DFT (r2SCAN) predicts that the (010) facet of In₃AsSb₂ [No. 44] (20.3 Å slab) has an ionization potential of 4.79 eV.

PET-MAD-S 1.6 (machine-learned potential) gives Mg₂Y₄Ge₃Sb [No. 38] a shear modulus (Hill average) of 45.76 GPa, a Young's modulus (Hill average) of 111.2 GPa, a highest zone-centre vibration of the computed cell of 255.3 cm⁻¹ and an energy of mixing from MgY2Ge2 and MgY2Sb2 in the P4/mbm structure of 24.60 meV/atom.

DFT (LDA) gives a (001) thin film of Pt (~10 Å thick) a work function of 6.08 eV.

RPBE gives a La-for-Sr substitution (La(Sr)) in cubic SrTiO₃ (site fraction 1/8) (remark: doubtful) a net spin moment of the cell of 0.148 μB and a largest spin moment on one atom of 0.019 μB.